Computed values

Q: What does r²SCAN+D3 give for amorphous Se$_{0.525}$Sb$_{0.24}$Ga$_{0.12}$Ge$_{0.115}$ (remark: a learned potential made the glass)?
A: The energy of formation per atom is -0.267 eV/atom.

Task: estimate the r2SCAN result for amorphous Al$_{0.54}$Si$_{0.21}$Zr$_{0.14}$Mg$_{0.11}$O$_{1.62}$ (remark: a learned potential made the glass).
Answer: ε(0) 9.16

Q: What does r2SCAN give for amorphous As$_{0.33}$Se$_{0.3}$Sb$_{0.21}$Ga$_{0.16}$ (remark: a learned potential made the glass)?
A: The ε(0) is 25.0.

Q: What does r²SCAN with HSE06's shift give for amorphous Ti$_{0.45}$Ta$_{0.38}$Ba$_{0.17}$O$_{2.02}$ (remark: a learned potential made the glass)?
A: The theoretical Tauc gap is 4.28 eV and the refractive index n at λ = 633 nm is 2.153.

Task: estimate the r²SCAN+rVV10 result for amorphous SiN (atomic ratio Si:N = 70:30, ρ = 2.659 g/cm³) (remark: a learned potential made the glass).
Answer: Young modulus 164 GPa, mean number of nearest neighbours 3.71, mean bond length 2.065 Å, ΔE$_{form}$ -0.374 eV/atom and pressure P -0.12 GPa

Task: estimate the r2SCAN result for amorphous hafnium lanthanum yttrium oxynitride (La/(Hf+La+Y) = 0.23, Y/(Hf+La+Y) = 0.07, N/(N+O) = 0.43) (remark: a learned potential made the glass).
Answer: ε(0) 24.8

Q: What does r2SCAN give for amorphous ZnInO$_{x}$ (Zn:In = 71:29) (remark: a learned potential made the glass)?
A: The ε(0) is 13.3.

Q: What does r2SCAN give for amorphous Si$_{0.42}$Ti$_{0.32}$Ge$_{0.26}$O$_{2}$ (remark: a learned potential made the glass)?
A: The ε(0) is 7.63.

Q: What does r2SCAN give for amorphous Ni80Si20 (remark: a learned potential made the glass)?
A: The mass density is 8.112 g/cm3, the mean number of nearest neighbours is 12.2, the mean bond length is 2.465 Å and the ΔE$_{form}$ is -0.230 eV/atom.

Q: What does r2SCAN give for amorphous Cu75W14Ni6Si5 (remark: a learned potential made the glass)?
A: The mass density is 10.50 g/cm3, the mean number of nearest neighbours is 12.2, the mean bond length is 2.583 Å and the ΔE$_{form}$ is 0.160 eV/atom.

Q: What does r²SCAN+rVV10 give for amorphous Hf85Si15 oxide (remark: a learned potential made the glass)?
A: The mass density is 8.204 g/cm3, the Young modulus is 125 GPa, the mean coordination of the cations is 5.90, the mean bond length is 2.053 Å and the ΔE$_{form}$ is -3.60 eV/atom.

Task: estimate the r2SCAN result for amorphous zirconium hafnium oxide (Hf/(Zr+Hf) = 0.34) (remark: a learned potential made the glass).
Answer: ε(0) 23.4